DFT results

At the r²SCAN level, the (100) surface of Rb2SrSn2Se4 (C2/m) (7.9 Å film) shows a computed E_g^dir of 1.806 eV. At the HSE06 level, InFeZr2(110) surface (P4/mmm) (d_slab = 4.4 Å) (remark: doubtful) shows a net magnetization of 0.11 Bohr magnetons per atom. According to LAK, NbTa3Se3S3 (Pm) has a density of states within about 0.4 eV of the Fermi energy of 0.386 states/eV per atom. At the EV93 level, the (11-20) surface of Tl3OAt (P63/mmc) (10.8 Å film) shows a computed E_g^dir of 1.740 eV. At the HSE06 level, a neutral Cr-on-In antisite in a sheet of InCrS3 (20-atom cell) (remark: doubtful) shows a valence band maximum below the vacuum level of 6.84 eV. According to HSE06, the Pt_{Zn} defect in zinc-blende ZnS (1 out of 16) has a total magnetic moment per cell of 2 μB and a largest atomic spin magnetic moment of 1.015 μB. At the HSE06 level, InPd2BaGe(100) surface (P4/nmm) (d_slab = 6.7 Å) shows a computed energy band gap of 0.00 eV. At the HSE06 level, Al5NiPd4(110) surface (P4/mmm) (d_slab = 8.5 Å) shows a computed energy band gap of 0.00 eV. At the r2SCAN50 level, As substituting for S in Ba2SH2 (P-3m1) (1 in 6) shows a total magnetic moment per cell of 1 μB and a largest atomic spin magnetic moment of 0.363 μB. At the r2SCAN+rVV10 level, W2SeTe3 (Cm) (remark: doubtful) shows a directionally averaged hole effective mass (harmonic mean) of 1.167 m_e. At the r²SCAN level, the neutral Vac_{Cu} defect in CuPtSrAs2 (P4/nmm) (30 atoms per supercell) shows a density of states within about 0.4 eV of the Fermi energy of 0.312 states/eV per atom. According to LDA, the N_{O} defect (4-fold site) in Nb2La2O5S2 (I4/mmm) (x_N = 20%) has a density of states within about 0.4 eV of the Fermi energy of 0.265 states/eV per atom. According to r2SCAN+D3(BJ), the neutral Vac_{I} defect (next to 1 Zr) in ZrCuI6 (C2) (32 atoms per supercell) has a total magnetic moment per cell of 2.975 μB and a largest atomic spin magnetic moment of 0.352 μB. According to PET-OMAD-S (machine-learned potential), the Mg_{In} defect (site 3 of 3) in Ga5In3P2As6 (P1) (1 out of 6) has a substitution energy E_sub of -0.12 eV. According to r²SCAN, PdNi4Cu3 (P2/c) has a lattice constant a of 4.352 Å, a lattice constant b of 5.131 Å and a cell parameter along the c axis of 8.376 Å. According to BEEF-vdW, the Cl_{F} defect (4-fold site) in NbNaRb2OF5 (I4mm) (1 out of 20) (remark: doubtful: the average over energy may be far from the value at the Fermi level itself, and can even change the other way) has a density of states within about 0.4 eV of the Fermi energy of 0.282 states/eV per atom.